Crystal	Space group	System	Method	Remark	Substitution energy [eV]
Pb3O4	P42/mbc	Cd substituting for Pb (6-fold site), 1 in 12	WC	doubtful: it includes the strain energy of another functional's geometry	1.77